Calculated properties

When Ga<sub>4</sub>BiAs<sub>2</sub>Sb (Pmm2) is calculated with PET-OMat-S (machine-learned potential), the V/N is 27.7 Å3/atom.
When Mn<sub>2</sub>PCl (R-3m) (6 GPa) is calculated with DFT-PBE, the V/N is 16.3 Å3/atom.
We ran DFT-PBE on In4PAs3 (Cmm2) (+1.2% biaxial strain in the (100) plane) and found that its V/N is 29.2 Å3/atom.
We ran DFT-PBEsol on ordered In<sub>0.8</sub>Ga<sub>0.2</sub>P<sub>0.8</sub>As<sub>0.2</sub> (Imm2) (remark: doubtful: it includes the strain energy of another functional's geometry) and found that its E<sub>form</sub> is -0.21 eV/atom.
We ran MACE-MPA-0 (machine-learned potential) on HfTa<sub>2</sub>CN<sub>2</sub> (P-3m1) and found that its K<sub>0</sub> is 300 GPa.
When SrIn<sub>2</sub>SbP (P6<sub>3</sub>mc) (uniaxially strained by +1.5% along [0001], zero transverse strain) is calculated with PBE0@PBE (remark: doubtful: the step to a band edge, which was taken from another method's bands, may not hold here), the theoretical minimum direct energy gap is 0.584 eV.
When SnSi5Ge6 (C2) (+3% uniaxial strain along [010], other dimensions held) is calculated with SevenNet-l3i5 (machine-learned potential), the ΔE vs. the undeformed cell is 6.741 meV per atom and the σ<sub>uniaxial</sub> (tensile > 0) is 3.073 GPa.
We ran DFT-PBE on YLuRu<sub>6</sub>C<sub>4</sub> (P6/mmm) (+0.75% biaxial strain parallel to (0001)) and found that its near-Fermi-level density of states (DOS, window half-width ≈ 0.4 eV) is 0.466 states/eV per atom.